HSE run on LiCaBi in F-43m, #216 finished: calculated least direct gap = 1.95 eV
r²SCAN run on GdMgTl in P6_3mc, #186 finished: lowest plasma frequency of any direction = 1.92 eV, highest plasma frequency of any direction = 2.11 eV, root-mean-square Fermi velocity = 4.11 10⁵ m/s, resistivity times mean free path = 53.7 10⁻¹⁶ Ω m², resistivity times mean free path, along the best axis = 53.2 10⁻¹⁶ Ω m², resistivity times mean free path, along the worst axis = 54.8 10⁻¹⁶ Ω m²
HSE run on FrCsSe2 in P-62m, #189 finished: calculated band gap = 1.89 eV
DD-r2SCANH with spin-orbit coupling run on AgPS3 in C2/m, #12 finished: calculated band gap = 2.78 eV